First-principles data

Calculations on Ga4NP2Sb in P3m1 with PBEsol yield a N(E) within ~0.2 eV of EF of 0.141 states/eV per atom.
Calculations on La2Pt in I4/mcm, no. 140 with HSEsol yield a N(E) within ~0.2 eV of EF of 0.890 states/eV per atom, an arithmetic mean of the Voigt and Reuss shear moduli of 15.56 GPa, a Hill-averaged Young's modulus of 42.97 GPa, a C11 of 99.54 GPa, a C12 of 59.18 GPa and a C13 of 42.94 GPa.